DFT results

rev-vdW-DF2 predicts that the reaction N2H4* → NH2NH* + H* on Rh(111) precovered with 1.9 (MeCp) per nm² (1.57 nm² cell) has a transition-state N–H bond length for the bond being broken of 1.54 angstrom, a magnitude of the imaginary vibrational wavenumber at the saddle point, slab kept rigid of 841 cm^-1, a transition-state net Bader charge of the adsorbate of -0.06 e and a ΔZPE‡ (forward) of -0.22 eV.
rev-vdW-DF2 gives the reaction N2H4* + CH3O* → CH3OH* + NH2NH* on Hf/N-terminated HfN(100) a transition-state N–H bond length for the bond being broken of 3.35 angstrom, a d(H–O) at the transition state for the incipient bond of 0.98 angstrom, a magnitude of the imaginary vibrational wavenumber at the saddle point, slab kept rigid of 61 cm^-1, a transition-state net Bader charge of the adsorbate of -0.75 e and a ΔZPE‡ (forward) of -0.04 eV.
rev-vdW-DF2 gives the dissociation of adsorbed N₂H₄ into adsorbed NH₂NH and H on Ru(101̄5) with 1.8 preadsorbed ethylbenzene molecules per nm² (1.69 nm² cell, PhEt: ethylbenzene) a transition-state N–H bond length for the bond being broken of 1.49 angstrom, a magnitude of the imaginary vibrational wavenumber at the saddle point, slab kept rigid of 1178 cm^-1, a transition-state net Bader charge of the adsorbate of -0.20 e and a ΔZPE‡ (forward) of -0.24 eV.
rev-vdW-DF2 predicts that CNH₂_ads → CNH_ads + H_ads on aluminum-terminated NiAl(100) has a transition-state N–H bond length for the bond being broken of 1.50 angstrom, a magnitude of the imaginary vibrational wavenumber at the saddle point, slab kept rigid of 1249 cm^-1, a transition-state net Bader charge of the adsorbate of -2.39 e and a ΔZPE‡ (forward) of -0.19 eV.